interstitial O at the (101) twin boundary in MnP-type NiSi, 0.99 solute atoms per nm² by r2SCAN (remark: a lower structure may exist) => expansion normal to the boundary relative to the clean boundary 0.09 angstrom